Simulation summary

V$_2$CsF$_6$ [Imma, #74] by r²SCAN+rVV10 -> maximum local magnetic moment 1.93 μB, saturation magnetisation μ_0M_s 0.41 T, magnitude of the spin polarization at the Fermi level 100 %
Ni$_2$K$_2$Cs$_4$O$_7$ [C2/m, #12] by r2SCAN -> calculated energy gap 0.32 eV